- Ag2CdGeSe2Te2 (110) in #42, 15.3-Å-thick slab: HISS+SOC EA 4.03 eV
- K2NaIrH6 (110) in #225, 5.7-Å-thick slab: HISS EA 1.49 eV
- YBr3, neutral Br antisite on the Y site (Br_Y) in a sheet, supercell size: 32 atoms: DFT-r2SCAN EA 6.84 eV
- β-RbCrCl3 in C2/m, (100) surface, 18.0 Å film: HISS (remark: not the ground state) EA 1.58 eV
- HfO2 in C2/m, (001) surface, 8.1 Å film: TM EA 3.83 eV; vs experiment: HfO2 (phase not stated): electron affinity 2.7 eV
- MgMnCu2S4 (100) in #121, 8.0-Å-thick slab: DFT (LDA) EA 4.64 eV
- HfPtSe2Te2 in #8, isolated sheet, 2-layer slab: r²SCAN+D3(BJ)-ATM (remark: doubtful) EA 4.90 eV
- AlN (110) in #136, 9.4-Å-thick slab: HLE17 EA 3.73 eV; vs experiment: AlN (P63mc): electron affinity 1.9 eV
- K2CdGeSe4 (100) in #121, 7.9-Å-thick slab: DFT-HSE06 EA 3.17 eV
- Mg3MnO4 (100) in #139, 6.4-Å-thick slab: BEEF-vdW (remark: not the ground state) EA 2.53 eV
- ZnBi2O6 in P-31m, (10-11) surface, 9.7 Å film: DFT-PBEsol EA 7.16 eV
- YI3, isolated sheet: DFT-HSE06 EA 3.14 eV
- NbSe2Cl2 in P-1, sheet, 2 layers: rev-vdW-DF2 EA 4.42 eV
- Hf2Pt3S7Se3 in Cm, sheet, 2 layers: optB88-vdW (remark: doubtful) EA 4.82 eV
- Ca5S4Se (010) in #12, 6.0-Å-thick slab: DFT-HSE06 EA 2.26 eV
- SnPt3S2Se6 in Pm, sheet, 1 layer: r²SCAN+D3(BJ)+SOC (remark: doubtful) EA 4.68 eV
- RuPS (100) in #14, 16.0-Å-thick slab: DFT-PBEsol EA 4.79 eV
- HfZrSSe3 in #8, isolated sheet, 3-layer slab: HISS (remark: doubtful) EA 5.08 eV
- GeSSe, isolated sheet: DFT (LDA) (remark: doubtful) EA 4.40 eV
- MgZn4Se5 (100) in #82, 18.0-Å-thick slab: BEEF-vdW EA 4.83 eV
- YAgS2, (001)-cut slab, thickness t ≈ 12 Å (ordered-cell indices): OFR2 EA 3.43 eV
- ZnSiO3 in Pnc2, (010) surface, 7.2 Å film: r²SCAN+D3(BJ)-ATM EA 3.48 eV
- BaCuBSe3 (001) in #12, 7.1-Å-thick slab: DFT-r2SCAN EA 3.13 eV
- MnOF2 in P21/c, (010) surface, 4.9 Å film: DFT-r2SCAN EA 5.68 eV
- SrPO3F (001) in #14, 10.3-Å-thick slab: vdW-DF3-opt1 EA 2.15 eV
- SbAlTe3 (010) in #11, 8.1-Å-thick slab: SCAN EA 4.14 eV
- K4AgCl5 (100) in #79, 14.3-Å-thick slab: DFT-HSE06 EA 1.67 eV
- Ba2Si3O8 (100) in #14, 12.4-Å-thick slab: DFT-PBEsol EA 1.46 eV
- Bi3InS6 (010) in #11, 8.0-Å-thick slab: DFT-HSE06 EA 3.99 eV
- MnSe2O5 in C2/c, (001) surface, 5.1 Å film: DFT-PBEsol EA 3.27 eV
- SnPtO4 in I41md, (110) surface, 9.3 Å film: HISS+SOC EA 5.87 eV
- Hf3S2Se3Te in #8, isolated sheet, 2-layer slab: r²SCAN+SOC EA 4.87 eV